formula, symmetry, case, functional, remark, surface energy σ [J m⁻²]
Sc₃Rh₂PdGa₃ (10-10), "P-62m, No. 189", 12.4 Å thick film, PET-OMat-S (machine-learned potential), -, 1.5
CaMnSb₂ (101), "P4/nmm, No. 129", 11.9 Å thick film, DFT-HSE06, not the ground state; doubtful: it includes the strain energy of another functional's geometry, 0.8
KInH (11-20), "R-3m, No. 166", 5.1 Å thick film, DFT-r2SCAN, doubtful: it includes the strain energy of another functional's geometry, 0.4
Rh₈Cu (110), "I4/mmm, No. 139", 11.3 Å thick film, DFT-PBEsol, -, 2.7